Calculated properties

## amorphous Si67Mg33 oxynitride with 39% N
r2SCAN+rVV10 results
remark: a learned potential made the glass
volumetric mass density: 2.855 g cm⁻³
tensile modulus: 140.748 GPa
mean cation coordination number: 4.219
mean bond length: 1.825 Å
energy of formation: -2.200 eV per atom

## amorphous Si46Li23Ti19Al12 oxide
r2SCAN+rVV10 results
remark: a learned potential made the glass
volumetric mass density: 2.625 g cm⁻³
tensile modulus: 75.021 GPa
mean cation coordination number: 4.175
mean bond length: 1.780 Å
energy of formation: -2.990 eV per atom

## amorphous aluminum silicon calcium oxide (Si/(Al+Si+Ca) = 0.28, Ca/(Al+Si+Ca) = 0.05)
r2SCAN+rVV10 results
remark: a learned potential made the glass
volumetric mass density: 2.908 g cm⁻³
tensile modulus: 115.174 GPa
mean cation coordination number: 4.459
mean bond length: 1.799 Å
energy of formation: -3.140 eV per atom

## amorphous Sn58In42 oxide
r2SCAN+rVV10 results
remark: a learned potential made the glass
density d: 6.63 g cm⁻³